- tetragonal LaCoGe3(100) slab (I4mm): RPBE H adsorption energy (RPBE) -0.26 eV
- rhombohedral Rb2Na3Lu5O10 (R-3m): r2SCAN magnetic moment 0.00 Bohr magnetons per atom